Formula  Symmetry  Case  Functional  Remark  Result
LaLuNb2O8  Cm, #8  +2% biaxial strain parallel to (001), zero out-of-plane strain  PBEsol  -  lowest q = 0 optical phonon frequency ν_opt (minus sign if imaginary) -85.26 1/cm; one-third of the trace of the high-frequency dielectric tensor 5.307; static refractive index n(0) averaged over directions 2.304
ordered GaAs0.75Sb0.25  P-4m2, #115  -  PET-OMAD-S (machine-learned potential)  -  heat of formation -0.25 eV per atom
ordered YTe0.5S0.5  R3m, #160  -  PBEsol  -  elastic constant C33 146.8 GPa; elastic constant C44 69.50 GPa; Voigt-Reuss-Hill Poisson ratio ν_VRH 0.250; polycrystalline longitudinal sound velocity 5.068 km s⁻¹; vt (polycrystal) 2.926 km s⁻¹; θD from elastic constants 335.5 K
BaPt3  R-3m, #166  -3% [11-20] uniaxial strain  HSE06  without LO-TO splitting  highest-frequency Γ mode without LO–TO splitting 188 1/cm
Cs2ZnF5  P4/mmm, #123  +2% biaxial strain parallel to (001), zero out-of-plane strain  WC  doubtful: the average over energy may be far from the value at the Fermi level itself, and can even change the other way  DOS within ~0.2 eV of EF 0.885 states/eV per atom
TiTaNbMo3  Cmm2, #35  -  PBEsol  -  cell volume per atom 16.0 Å^3/atom
V3In  Pm-3n, #223  -  AM05  -  cell volume per atom 14.7 Å^3/atom
Cs3F2I  P-3m1, #164  -  HISS  -  calculated smallest valence-to-conduction band gap at the same k-point 4.671 eV
SrLaAg2Ga2  P-3m1  -  r2SCAN  -  crystallographic density Dx 6.362 g cm⁻³; ⟨dNN⟩ 2.902 Å; smallest first-neighbour distance of strontium 3.438 Å
AuSbS2  Pnma, #62  -  LDA  doubtful  me* 0.39 m_0
RuGa2  Fddd, #70  pressurized to 3 GPa  PBEsol  without LO-TO splitting  highest-frequency Γ mode without LO–TO splitting 306 1/cm
BeSiAs2  Pna21, #33  -  HISS  -  compression modulus 89 GPa